Calculated properties

r²SCAN+rVV10 predicts that a shorted parallel-plate capacitor made of (0001)-oriented WZ Al<sub>0.67</sub>Sc<sub>0.33</sub>N and (111)-oriented, titanium-terminated TiN electrodes (8 cation planes thick, ordered alloy with zigzag chains of the rarer cation, rock-salt TiN strained to fit the film, abrupt single-domain model, with Sc in place of all the outermost cations at its top interface, polarized away from the top interface, at the interface that the polarization points toward) (remark: not checked against measurements; the electrode is strained by up to 5.6%) has a N<sub>contacts</sub>/A for Sc(film)–Ti(electrode) of 25.3 per nm², a smallest interatomic separation between film-side Sc and electrode-side Ti of 2.77 Å, an average Sc(film)–Ti(electrode) contact distance of 3.69 Å, a N<sub>contacts</sub>/A for Al(film)–Ti(electrode) of 21.7 per nm², a smallest interatomic separation between film-side Al and electrode-side Ti of 3.01 Å and an average Al(film)–Ti(electrode) contact distance of 3.03 Å.